{"compound": "fluorite CoSi2 Σ11 (113)[1-10] STGB containing Si substituted for Co", "system": "1.07 at/nm² of solute", "method": "LAK + Landauer transport", "remark": "the same calculation in r2SCAN missed its lab check on pure metals' clean boundaries; the solute hardly binds there; the solute's site lies off the boundary plane; may not be converged", "added area-specific resistance vs. the undoped boundary [fΩ m²]": 0.020, "area-normalized resistance [fΩ m²]": 2.08, "1 − T̄ (T̄ = mean electron transmission probability) [%]": 62.3, "conductance per area from the Landauer formula [×10¹⁵ S/m²]": 0.2993}
{"compound": "reaction SnHF(g) + e⁻ → SnF⁺(g) + H⁻(g) + e⁻", "method": "PBE0-D3(BJ)//ωB97X-D3(BJ)", "remark": "not checked against measurements", "E_th (thermochemical, 0 K) [eV]": 9.15}